- orthorhombic Ge1 Se1 Te3 Zr1 in Pmn21, No. 31: r2SCAN+rVV10 net magnetic moment 0.00 μB/atom
- rhombohedral C2 Th3 Y1 in R3m, No. 160: GGA-PBEsol net magnetic moment 0.00 μB/atom
- orthorhombic Al1 Si3 Y2 in Imm2, No. 44: r2SCAN meta-GGA net magnetic moment 0.00 μB/atom
- trigonal Mg4 P3 Rb2 in P-3m1, No. 164: r2SCAN meta-GGA net magnetic moment 0.00 μB/atom
- triclinic B1 Be1 Cu3 F12 Li1 in P1, No. 1: r2SCAN+rVV10 net magnetic moment 0.00 μB/atom
- orthorhombic Ca4 In1 Sb1 in Pmn21, No. 31: r2SCAN meta-GGA net magnetic moment 0.00 μB/atom
- CdAlBO4 in I-4: r2SCAN meta-GGA net magnetic moment 0.00 μB/atom
- orthorhombic Ag2 Sr1 Tl1 in Cmcm, No. 63: r2SCAN meta-GGA net magnetic moment 0.00 μB/atom
- cubic Al1 Hf2 Tc1 in Fm-3m, No. 225: r2SCAN meta-GGA net magnetic moment 0.00 μB/atom
- rhombohedral Pd1 S2 Se2 Zr1 in R-3m, No. 166: r2SCAN+rVV10 net magnetic moment 0.00 μB/atom
- YSiB in Pmmm: r2SCAN meta-GGA net magnetic moment 0.00 μB/atom
- orthorhombic Bi1 K1 Se2 in Fdd2, No. 43: r2SCAN+rVV10 net magnetic moment 0.00 μB/atom
- monoclinic Bi1 O2 Pb2 in P21/m, No. 11: rev-vdW-DF2 net magnetic moment 0.00 μB/atom
- Na4Ca(CN2)3 in Im-3m: r2SCAN meta-GGA net magnetic moment 0.00 μB/atom
- LiCu2P2 in I4/mmm: r2SCAN meta-GGA net magnetic moment 0.00 μB/atom
- NbRhB in Pnma: r2SCAN meta-GGA net magnetic moment 0.00 μB/atom